Simulation summary

Task: estimate the r2SCAN result for Y4ZrIr2 in C2/c.
Answer: volume per atom 25 Å3/atom

Task: estimate the r2SCAN result for GeClF in P213.
Answer: volume per atom 23 Å3/atom

Q: What does r²SCAN+D4 give for Ta2CSe2 in P-3m1?
A: The volume per atom is 17 Å3/atom.

Task: estimate the HSE06+D3 result for Ga2As2HBr in P3m1.
Answer: volume per atom 22 Å3/atom